First-principles data

compound, symmetry, system, theory, remark, result
aqueous cleavage of the Si-Si bond of SiH2(OH)-SiH2CH3 (a cluster model of carbon-doped silicon) by HF, -, "3 further explicit waters, etchant at 1 mol/L, associative path", B3LYP-D4/C-PCM, this method missed its lab check, ΔG at 25 °C from the lower to the upper of the two points defining the ωB97M-V barrier 123.2 kJ mol⁻¹
vapor-phase Co(CO)(NO) splitting into neutral Co(CO) and NO fragments, -, -, CCSD(T)//ωB97X-D3(BJ), not checked against measurements; some of this molecule's thresholds have a large triples correction, D_0 2.07 eV
acac/Mo(111), -, "1.55 nm² cell, acac: acetylacetonate", RPBE//rev-vdW-DF2, not checked against measurements; lies above a mixture of thinner and denser layers in rev-vdW-DF2, "integral formation energy per adsorbate at 1.3 nm⁻² coverage, vs. CH4(g), H2O(g) and H2(g) 4.93 eV"
gaseous RuI3, -, name: ruthenium triiodide, B2GP-PLYP-D3(BJ)//ωB97X-D3(BJ), not checked against measurements; a ground state's spin is unsure, first adiabatic ionization energy 8.10 eV
single gas-phase pair of neutral Ir and Au atoms, -, "lowest electronic state found, head-on collision, by centre-of-mass energy", scalar-relativistic r2SCAN, not checked against measurements, minimum internuclear distance at a collision energy of 300 eV 1.021 Å; minimum internuclear distance at a collision energy of 1000 eV 0.783 Å; minimum internuclear distance at a collision energy of 3000 eV 0.592 Å
4H-SiC, P63mc, "carbon vacancy, on the quasi-cubic site of C, net spin 0 μB at charge +2 and 1 μB at charge +1", r²SCAN, "such barriers missed their lab check, and real ones can be far lower", "Marcus barrier for electron capture in charge state +2 0.33 eV; Eb,p (classical, CC diagram, q = +1 before capture) 0.20 eV; Eb (Marcus), hole capture, q = +1 0.21 eV"
rutile GeO2, P42/mnm, "Ni on Ge's site, in its lowest form at each charge", HSE, the supercell may bias an open shell's anisotropy; not checked against measurements, "lowest eigenvalue of the elastic dipole tensor in charge state -1, with the Fermi level at the VBM (positive for lattice expansion) -0.3 eV; intermediate principal value of the elastic dipole tensor (positive = expansive) for charge state -1, Fermi level at the VBM -0.2 eV; P1 in the -1 charge state for EF = Ev (elastic dipole principal values ordered P1 ≥ P2 ≥ P3, positive for dilatation of the crystal) 8.9 eV"
AlMe3 adsorbed on bare anatase TiO2(101), -, "coverage 0.86 per nm², intact", HSE06-D3//r2SCAN+rVV10, not checked against measurements, adsorption energy with respect to half a free trimethylaluminum dimer -1.28 eV
CHC(O)O* → CO2* + CH* on Ir(111), -, -, rev-vdW-DF2, not checked against measurements, "reaction energy relative to isolated adsorbed species, without coadsorbate interactions -0.68 eV"
gas-phase reaction AuCl(CNMe) → AuCl + CNMe, -, CNMe: methyl isocyanide, ωB97M-V//PBE0-D3(BJ), this method missed its lab check, bond dissociation enthalpy at 298 K 246.8 kJ mol⁻¹; reaction free energy at 298 K and 1 bar 201 kJ mol⁻¹; reaction free energy at 500 K and 1 bar 168 kJ mol⁻¹; reaction free energy at 700 K and 1 bar 136 kJ mol⁻¹
"amorphous mixed oxide of indium, gallium and zinc in the atomic proportions 2:1:2", -, "O atom (bonded to 3 In and 1 Zn at 2.04 to 2.33 Å), defect-free, quenched sample 4", LAK on r2SCAN geometries, such values missed their lab check; a learned potential made the glass, ¹⁷O quadrupole coupling constant (C_Q) 3.21 MHz
"gallium zinc oxide (amorphous, 1 Ga per 1 Zn)", -, hydroxyl's O at interstitial H (charge -1; with two electrons trapped on metals), LAK ΔSCF on r2SCAN geometries, "a learned potential made the glass; without the cell's charged background, about 0.2 eV higher per unit of positive charge; some sites may ionize in a larger cell; most sites include a lasting rearrangement of the glass; most sites are probably less stable than at charge +1", "ΔEB(O 1s) relative to the O average in the defect-free film (mean of 8 sites) 0.98 eV; lowest O 1s core-level shift among 8 sites, relative to the mean O 1s binding energy of the defect-free film 0.48 eV; O 1s core-level binding energy shift relative to the O average in the defect-free film (maximum over 8 sites) 1.33 eV"
gas-phase dissociative ionization e⁻ + PCl2(OSiMe3) → PCl(OSiMe3)⁺ + Cl + 2 e⁻, -, -, ωB97M-V//ωB97X-D3(BJ), not checked against measurements, thermochemical threshold at 0 K 10.57 eV
bixbyite In2O3, Ia-3, "Mg on In's site next to Si on In's site, charge 0, on the In site with 6 O at 2.13 to 2.23 Å, atom: Si with 4 O at 1.66 to 1.70 Å, part of the defect", r²SCAN, -, ground-state Bader charge of Si 3.15 e
bare m-HfO2(-111) surface, -, "ordered monolayer of the carboxylic acid C13H23F3O2 (R-COOH → RCOO* + H*, R = 12,12,12-trifluorododecyl, H* on a surface anion), 4.58 molecules per nm², 2 per cell", optB88-vdW on rev-vdW-DF2 geometries, not checked against measurements, reaction energy per molecule relative to the uncoated surface and gas-phase molecules (negative = favorable) -3.30 eV
gas-phase dissociative ionization e⁻ + SiH(NHMe) → SiH⁺ + NHMe + 2 e⁻, -, -, PBE0-D3(BJ)//ωB97X-D3(BJ), not checked against measurements, thermochemical threshold at 0 K 12.26 eV
dissociation of adsorbed CHC into adsorbed C2 and H on the Al/Rh-terminated RhAl(110) surface, -, -, optB88-vdW//rev-vdW-DF2, not checked against measurements, "reaction energy relative to isolated adsorbed species, without coadsorbate interactions 0.21 eV"
magnesium oxide MgO, Fm-3m, "carbon on the oxygen site, neutral, 2 unpaired electrons, 1e20 defects/cm³", r2SCAN + T-matrix and Boltzmann transport, this method missed its lab check; leaves out scattering by the defect's spin or reorientation; the change in the bonds probably reaches beyond the atoms calculated, phonon thermal conductivity kph at room temperature for a Casimir length of 20 nm 17.5 W/(m·K); phonon thermal conductivity kph at room temperature for a Casimir length of 100 nm 27.6 W/(m·K); phonon thermal conductivity kph at room temperature for a Casimir length of 1000 nm 36.8 W/(m·K)
bilayer of H-WSTe (Te-W-S from the bottom) on MoSe2 with its upper layer shifted 1/6 of the cell's long diagonal from AbA AcA stacking, -, "sites lettered from the bottom, anions in capitals, strained to a common lattice, AbA BaB is at 1/3", r2SCAN+rVV10, not checked against measurements, total energy referenced to the AbA BaB-stacked structure 50.02 meV per unit cell; interlayer gap Δz between the interfacial atomic planes 3.772 Å; potential step ΔV (upper minus lower vacuum) -1354.6 mV
WC, P-6m2, "Co on W's site, rich limits set by the pure elements or spontaneous vacancies, ignoring other compounds", optB86b-vdW on r2SCAN geometries, not checked against measurements, dissolution energy of Co from bulk Co (W-rich) 2.69 eV; dissolution energy of Co from bulk Co (C-rich) 2.20 eV
interstitial H near the interface of GeO2 on Ge(001), -, "2.4 Å into the amorphous GeO2 from interface 1, bonded to 1 O at charge +1, bonded to 1 O at charge -1", HSE, "one site in one model; the H stays a proton, with its electrons on the stack's own atoms; this method missed its lab check", "Et − Ev (0/-1), Ge 0.02 eV; depth of the (0/-1) transition level below the Ge conduction band edge 0.64 eV; trap energy ET − EV for the 0/-1 transition, with respect to the a-GeO2 valence band 3.51 eV; conduction band minimum of amorphous GeO2 minus the (0/-1) charge transition level 1.68 eV"
5-layer stack of GaS in AbbA BccB AbbA BccB AbbA stacking, -, "sites lettered from the bottom, anions in capitals", optB86b-vdW, not checked against measurements, energy of the valence band top measured from the vacuum level above -5.836 eV; conduction band edge Ec relative to the vacuum level on the upper side -4.093 eV
gaseous ReI4, -, name: rhenium tetraiodide, ωB97X-D3(BJ), -, Hirshfeld charge of the rhenium atom 0.17 e; Hirshfeld charge per I atom -0.04 e; Hirshfeld atomic spin population of rhenium 2.20; Hirshfeld spin on each I 0.20
gas-phase dissociation AlBr3(SMe2) → AlBr2(SMe2) + Br, -, -, PBE0-D3(BJ)//ωB97X-D3(BJ), not checked against measurements, D_0 4.39 eV